{"compound": "Zr₆AuBi₂", "space_group": "P31m", "system": "neutral interstitial H atom (Hᵢ), 27-atom simulation cell", "method": "r2SCAN", "maximum change in position of a host atom [angstrom]": 0.076}
{"compound": "La₆IrP₂Se₃", "space_group": "P-1", "system": "neutral La interstitial (Laᵢ), 36-atom simulation cell", "method": "r2SCAN", "maximum change in position of a host atom [angstrom]": 0.488}
{"compound": "Ba₂ZrSnO₆", "space_group": "P4/mmm", "system": "neutral Sn interstitial (Snᵢ), 30-atom simulation cell", "method": "r2SCAN", "maximum change in position of a host atom [angstrom]": 0.803}
{"compound": "CdHg2S2Se", "space_group": "C2", "system": "neutral Cd interstitial, 24-atom cell", "method": "r2SCAN+D3(BJ)", "maximum change in position of a host atom [angstrom]": 1.129}
{"compound": "KPO2F2", "space_group": "Pnma", "system": "neutral P vacancy, 24-atom cell", "method": "HSE06", "maximum change in position of a host atom [angstrom]": 2.205}
{"compound": "Sn2Se3", "space_group": "Cc", "system": "neutral H interstitial, 30-atom cell", "method": "r2SCAN", "maximum change in position of a host atom [angstrom]": 1.542}
{"compound": "LiRhSe₂", "space_group": "P-3m1", "system": "neutral interstitial Ar atom (Arᵢ), 36-atom simulation cell", "method": "r2SCAN", "maximum change in position of a host atom [angstrom]": 0.549}
{"compound": "Cd₃Hg₄ZnS₈", "space_group": "Pm", "system": "neutral interstitial Cu atom (Cuᵢ), 32-atom simulation cell", "method": "r2SCAN", "maximum change in position of a host atom [angstrom]": 0.674}
{"compound": "La2Rh3PtP4", "space_group": "C222", "system": "neutral C interstitial, 30-atom cell", "method": "r2SCAN", "maximum change in position of a host atom [angstrom]": 0.794}
{"compound": "Mg3Y3PdAuCu", "space_group": "P3", "system": "neutral Au interstitial, 27-atom cell", "method": "r2SCAN", "maximum change in position of a host atom [angstrom]": 2.460}
{"compound": "Mg₁₄NiSn", "space_group": "P-6m2", "system": "neutral interstitial B atom (Bᵢ), 32-atom simulation cell", "method": "PBEsol", "maximum change in position of a host atom [angstrom]": 0.628}
{"compound": "Pb3Sn2SSe4", "space_group": "I4/mmm", "system": "neutral Pb vacancy (next to 4 S and 2 Se), 30-atom cell", "method": "r2SCAN", "maximum change in position of a host atom [angstrom]": 0.261}
{"compound": "Ca₆NbO₈", "space_group": "I4/mmm", "system": "neutral Nb interstitial (Nbᵢ), 30-atom simulation cell", "method": "r2SCAN", "maximum change in position of a host atom [angstrom]": 0.180}
{"compound": "HfFe2B2", "space_group": "I4/mmm", "system": "neutral O interstitial, 40-atom cell", "method": "r2SCAN", "maximum change in position of a host atom [angstrom]": 0.238}
{"compound": "Zn₆S₃Se₂Te", "space_group": "Cm", "system": "neutral Te interstitial (Teᵢ), 36-atom simulation cell", "method": "HSE06", "maximum change in position of a host atom [angstrom]": 1.643}
{"compound": "LiSeAsS", "space_group": "Pm", "system": "neutral Li-on-S antisite defect (Li_S), 48-atom simulation cell", "method": "r2SCAN", "maximum change in position of a host atom [angstrom]": 0.673}
{"compound": "Ga5AlSb6", "space_group": "Pmm2", "system": "neutral H interstitial, 24-atom cell", "method": "r2SCAN", "maximum change in position of a host atom [angstrom]": 0.566}
{"compound": "La₉In₃C₂", "space_group": "P-3m1", "system": "neutral interstitial N atom (Nᵢ), 28-atom simulation cell", "method": "r2SCAN", "maximum change in position of a host atom [angstrom]": 0.199}
{"compound": "Ba₂MgF₆", "space_group": "P-3m1", "system": "neutral interstitial Li atom (Liᵢ), 27-atom simulation cell", "method": "r2SCAN", "maximum change in position of a host atom [angstrom]": 0.239}
{"compound": "SrLa₅In₆", "space_group": "Immm", "system": "neutral In interstitial (Inᵢ), 24-atom simulation cell", "method": "r2SCAN", "maximum change in position of a host atom [angstrom]": 1.202}
{"compound": "Zn₃Al₂Zr₃N₈", "space_group": "Cm", "system": "neutral Zn interstitial (Znᵢ), 32-atom simulation cell", "method": "r2SCAN", "remark": "doubtful: the result may have an error that comes from the set-up or the analysis", "maximum change in position of a host atom [angstrom]": 1.960}
{"compound": "tricopper silicide", "space_group": "C2/m", "system": "neutral interstitial C atom (Cᵢ), 32-atom simulation cell", "method": "r2SCAN", "maximum change in position of a host atom [angstrom]": 0.195}
{"compound": "TiMo₈", "space_group": "I4/mmm", "system": "neutral interstitial H atom (Hᵢ), 27-atom simulation cell", "method": "r2SCAN", "maximum change in position of a host atom [angstrom]": 0.067}
{"compound": "HfNb2WN4", "space_group": "P-6m2", "system": "neutral N interstitial, 32-atom cell", "method": "r2SCAN", "maximum change in position of a host atom [angstrom]": 0.626}
{"compound": "NbTi₅Si₆", "space_group": "Immm", "system": "neutral interstitial C atom (Cᵢ), 24-atom simulation cell", "method": "r2SCAN", "maximum change in position of a host atom [angstrom]": 0.393}
{"compound": "AuCuSn₂", "space_group": "P1", "system": "neutral Cu interstitial (Cuᵢ), 24-atom simulation cell", "method": "r2SCAN", "maximum change in position of a host atom [angstrom]": 0.176}
{"compound": "La₂PdSb₂", "space_group": "P6₃mc", "system": "neutral La monovacancy (V_La) (site 1 of 2), 40-atom simulation cell", "method": "PBEsol", "remark": "doubtful: the cells may differ in a second way, such as a distortion that only some of them made, so their differences needn't come from the stated change", "maximum change in position of a host atom [angstrom]": 0.866}
{"compound": "La8PtAs3Te4", "space_group": "R-3m", "system": "neutral Te interstitial, 32-atom cell", "method": "r2SCAN", "maximum change in position of a host atom [angstrom]": 2.769}
{"compound": "ScZr₂ZnN", "space_group": "P4/mmm", "system": "neutral interstitial O atom (Oᵢ), 30-atom simulation cell", "method": "r2SCAN", "maximum change in position of a host atom [angstrom]": 0.269}
{"compound": "TaW₃S₇Se", "space_group": "Pm", "system": "neutral interstitial Cu atom (Cuᵢ), 24-atom simulation cell", "method": "r2SCAN+D3(BJ)", "maximum change in position of a host atom [angstrom]": 0.101}
{"compound": "Ba₂CN₂Br₂", "space_group": "C2/m", "system": "neutral Br interstitial (Brᵢ), 28-atom simulation cell", "method": "r2SCAN", "maximum change in position of a host atom [angstrom]": 0.439}
{"compound": "InGaBP₃", "space_group": "Cm", "system": "neutral interstitial H atom (Hᵢ), 36-atom simulation cell", "method": "r2SCAN", "maximum change in position of a host atom [angstrom]": 0.607}